Calculated properties

crystal; space group; system; functional; result
ordered AlSe0.5S0.5; P-6m2, no. 187; in the Ga2SeS lattice; PBE+D3(BJ); "elastic stiffness c33 46.34 GPa; elastic stiffness c44 11.73 GPa; VRH Poisson's ratio 0.248"
B5AlN6; P3m1, no. 156; -; DFT-PBEsol; "elastic stiffness c33 919.3 GPa; elastic stiffness c44 185.3 GPa; VRH Poisson's ratio 0.188; empirically estimated Vickers hardness 39.41 GPa; isotropic aggregate VP 14.01 km s⁻¹; transverse elastic wave velocity in the polycrystal 8.684 km s⁻¹"